First-principles data

compound; case; method; remark; ¹⁷O C_Q [MHz]
amorphous oxide with a metal composition of In:Ga:Zn = 5:1:3; O atom (bonded to 2 In and 2 Zn at 1.87 to 2.49 Å), defect-free, melt-quenched sample 2; HSE06 on r2SCAN geometries; "such values missed their lab check; a learned potential made the glass"; -2.32
amorphous InGaZnO4; "O atom (bonded to 2 In and 1 Ga; 3.39 Å from the defect) at interstitial H (charge -1; as H on metal; nearest metals In at 2.1 Å, In at 2.1 Å, Zn at 2.7 Å, Ga at 2.7 Å and In at 2.7 Å)"; HSE06 on r2SCAN geometries; "such values missed their lab check; a learned potential made the glass; usually not the lowest form at this charge"; -4.17